rev-vdW-DF2 predicts that AlClI₂/θ-CuAl₂(001) (Al-terminated) (remark: this method missed its lab check on binding energies) has a harmonic free energy of adsorption at 10 Pa and 200 °C of -0.78 eV, a harmonic free energy of adsorption at 10 Pa and 300 °C of -0.51 eV and a harmonic free energy of adsorption at 10 Pa and 400 °C of -0.25 eV.
r²SCAN+rVV10//rev-vdW-DF2 predicts that cyclo[C(CH2CH3)CH2CH2CH2CH] adsorbed on Rh(211) (remark: the same calculation in rev-vdW-DF2 missed its lab check on binding energies; the slab's lower magnetic state isn't used) has a harmonic free energy of adsorption at 10 Pa and 200 °C of -1.07 eV, a harmonic free energy of adsorption at 10 Pa and 300 °C of -0.80 eV and a harmonic free energy of adsorption at 10 Pa and 400 °C of -0.52 eV.
r²SCAN+rVV10//rev-vdW-DF2 predicts that SiCl2I2 adsorbed on Si-terminated TaSi2(10-12) (remark: the same calculation in rev-vdW-DF2 missed its lab check on binding energies) has a harmonic free energy of adsorption at 10 Pa and 200 °C of 0.76 eV, a harmonic free energy of adsorption at 10 Pa and 300 °C of 1.02 eV and a harmonic free energy of adsorption at 10 Pa and 400 °C of 1.28 eV.
optB88-vdW//rev-vdW-DF2 predicts that SiHBr3 adsorbed on Si-terminated C54-TiSi2(111) (remark: the same calculation in rev-vdW-DF2 missed its lab check on binding energies; some starts fell apart, so it may be short-lived) has a harmonic free energy of adsorption at 10 Pa and 200 °C of 0.71 eV, a harmonic free energy of adsorption at 10 Pa and 300 °C of 0.97 eV and a harmonic free energy of adsorption at 10 Pa and 400 °C of 1.22 eV.